DFT results

| crystal | space group | case | method | calculated band gap [eV] | observed |
|---|---|---|---|---|---|
| Mg4CdS4Te | R3m, no. 160 | - | PBE | 0.64 | - |
| Sn2TiS3Se3 | - | 2D slab, uniaxial strain of +0.5% parallel to the shortest primitive vector | WC | 0.00 | - |
| Hg3Zn3Se2Te4 | P3m1, no. 156 | - | PBEsol | 0.00 | - |
| chalcopyrite GaAgS2 | I-42d, no. 122 | - | PBE+D3 | 1.05 | band gap = 2.56 eV |
| CuGaAsCl | Cc | - | r2SCAN | 0.53 | - |
| YNbO2S2 | P-4m2 | - | PBE | 0.16 | - |
| AlGaInAs3 | P3m1, no. 156 | - | r2SCAN | 0.44 | - |
| Cd2OS | P3m1 | +2.4% biaxial strain in the (0001) plane | MS2 | 0.00 | - |